| Crystal | Space group | Case | Method | Remark | Result |
|---|---|---|---|---|---|
| IrPdCuGa | F-43m | neutral Cu-on-Ga antisite, 32-atom cell | DFT-r2SCAN | - | density of states within about 0.4 eV of the Fermi level 0.521 states/eV per atom |
| MgLa2Sn9 | P4/mmm | As substituting for Sn (site 3 of 4), 1 in 18 | OFR2 | - | density of states within about 0.4 eV of the Fermi level 0.530 states/eV per atom |
| Al₂BFe₆ | No. 189 | neutral Al antisite on the Fe site (13-fold site), 27-atom cell | DFT-r2SCAN | - | density of states within about 0.4 eV of the Fermi level 0.461 states/eV per atom; spin polarisation near the Fermi level -54.21 %; net spin moment of the cell 39.8 μB; largest spin moment on one atom 2.640 μB |
| Al₃LaSi | No. 107 | neutral vacancy on the Al sublattice (4-fold site), 25-atom cell | DFT-PBEsol | - | density of states within about 0.4 eV of the Fermi level 0.476 states/eV per atom |
| NiAs-type aluminum arsenide | - | - | rSCAN | doubtful | density of states within about 0.4 eV of the Fermi level 0.220 states/eV per atom |
| CuAl2-type AgIn₂ | - | Ni incorporated on the In sublattice, 1 in 16 | rev-vdW-DF2 | - | density of states within about 0.4 eV of the Fermi level 0.410 states/eV per atom |
| AlTe₂Zr₆ | No. 157 | neutral Te self-interstitial, 27-atom cell | DFT-PBEsol | - | density of states within about 0.4 eV of the Fermi level 0.719 states/eV per atom |
| Ir₃Sc₄ | No. 166 | Ti incorporated on the Sc sublattice (7-fold site), 1 in 16 | DFT-HSE06 | - | density of states within about 0.4 eV of the Fermi level 0.449 states/eV per atom |
| InSe₃Sn | No. 2 | - | DFT-r2SCAN | doubtful: the average over energy may be far from the value at the Fermi level itself, and can even change the other way | density of states within about 0.4 eV of the Fermi level 0.201 states/eV per atom |
| AuRh₂Ti₃ | No. 123 | Mn incorporated on the Ti sublattice (next to 8 Rh and 4 Ti), 1 in 12 | DFT-PBEsol | - | density of states within about 0.4 eV of the Fermi level 1.071 states/eV per atom; spin polarisation near the Fermi level 2.36 %; net spin moment of the cell 7.702 μB; largest spin moment on one atom 3.607 μB |
| MnPd₉Sc₂ | No. 123 | neutral O at an interstitial site, 24-atom cell | DFT-PBEsol | - | density of states within about 0.4 eV of the Fermi level 0.670 states/eV per atom; spin polarisation near the Fermi level 6.59 %; net spin moment of the cell 8.258 μB; largest spin moment on one atom 3.876 μB |
| ordered Zr₀.₅Ti₀.₅CoNi₆ | No. 139 | - | DFT-r2SCAN | - | density of states within about 0.4 eV of the Fermi level 0.824 states/eV per atom; spin polarisation near the Fermi level -67.96 %; shear modulus (Hill average) 84.56 GPa; Young's modulus (Hill average) 222.6 GPa; highest zone-centre vibration of the computed cell 277.5 cm⁻¹; largest spin moment on one atom 2.183 μB |
| Ni5AuCu2In4 | P3m1 | Zn substituting for Cu (next to 3 Au, 5 In and 6 Ni), 1 in 6 | DFT-r2SCAN | - | density of states within about 0.4 eV of the Fermi level 0.501 states/eV per atom |
| PdNiZn5 | P4/mmm | Fe substituting for Ni, 1 in 4 | DFT-PBEsol | - | density of states within about 0.4 eV of the Fermi level 0.406 states/eV per atom; spin polarisation near the Fermi level -10.20 %; largest spin moment on one atom 1.576 μB |
| ordered PdAu₆Al₀.₅In₀.₅ | No. 65 | - | MS-PBEl | - | density of states within about 0.4 eV of the Fermi level 0.335 states/eV per atom |
| Ta2RuAl3 | P63/mmc | neutral Ta-on-Ru antisite, 36-atom cell | r2SCAN+D3(BJ)-ATM | - | density of states within about 0.4 eV of the Fermi level 0.600 states/eV per atom |
| Ag₂AuSn | No. 123 | Cd incorporated on the Sn sublattice, 1 in 8 | DFT-r2SCAN | - | density of states within about 0.4 eV of the Fermi level 0.292 states/eV per atom |
| V4Co3Ru | Im-3m | - | r2SCAN+rVV10 | - | density of states within about 0.4 eV of the Fermi level 0.748 states/eV per atom; spin polarisation near the Fermi level 64.95 %; largest spin moment on one atom 1.521 μB |
| AlMoO₆Sr₂ | No. 225 | Ta incorporated on the Mo sublattice, 1 in 4 | DFT (LDA) | - | density of states within about 0.4 eV of the Fermi level 0.405 states/eV per atom; spin polarisation near the Fermi level 7.08 %; net spin moment of the cell 0.617 μB; largest spin moment on one atom 0.152 μB |
| AuNi₅Te₈ | No. 119 | neutral vacancy on the Ni sublattice (6-fold site), 28-atom cell | DFT-r2SCAN | - | density of states within about 0.4 eV of the Fermi level 0.611 states/eV per atom |
| Cl₈NW₂ | No. 2 | Br incorporated on the Cl sublattice (site 4 of 4), 1 in 24 | rVV10 | - | density of states within about 0.4 eV of the Fermi level 0.629 states/eV per atom |
| La₂MgOY | No. 123 | neutral Y antisite on the La site, 30-atom cell | HISS | - | density of states within about 0.4 eV of the Fermi level 0.671 states/eV per atom |
| rocksalt indium(III) phosphide | - | Te incorporated on the In sublattice, 1 in 27 | DFT (LDA) | doubtful | density of states within about 0.4 eV of the Fermi level 0.410 states/eV per atom |
| RhSn₄ | No. 12 | neutral Rh antisite on the Sn site, 30-atom cell | HSEsol | - | density of states within about 0.4 eV of the Fermi level 0.355 states/eV per atom |
| GaB4P5 | R3m | neutral B vacancy (site 3 of 4), 40-atom cell | r2SCAN+SOC | - | density of states within about 0.4 eV of the Fermi level 0.145 states/eV per atom |
| RhV₇ | No. 229 | Fe incorporated on the Rh sublattice, 1 in 4 | DFT-PBEsol | - | density of states within about 0.4 eV of the Fermi level 1.221 states/eV per atom |
| NiPd₂Si₄ | No. 12 | - | HSE12s | - | density of states within about 0.4 eV of the Fermi level 0.283 states/eV per atom |
| ordered Ca₄Sb₂.₅P₀.₅ | No. 82 | neutral vacancy on the Sb sublattice (site 1 of 2), 28-atom cell | DFT-r2SCAN | - | density of states within about 0.4 eV of the Fermi level 0.331 states/eV per atom |
| AgCo₃ | No. 187 | - | DFT-r2SCAN | - | density of states within about 0.4 eV of the Fermi level 0.787 states/eV per atom; spin polarisation near the Fermi level -68.65 %; largest spin moment on one atom 1.973 μB |
| Cu₂HfP₂ | No. 164 | Sc incorporated on the Hf sublattice, 1 in 6 | r2SCAN+D3(BJ) | - | density of states within about 0.4 eV of the Fermi level 0.124 states/eV per atom |
| S₂SnTe₂Zr | No. 156 | - | HSE12s | - | density of states within about 0.4 eV of the Fermi level 0.240 states/eV per atom |
| Al₈PdTi₂ | No. 123 | neutral Ti antisite on the Pd site, 44-atom cell | DFT-r2SCAN | - | density of states within about 0.4 eV of the Fermi level 0.471 states/eV per atom |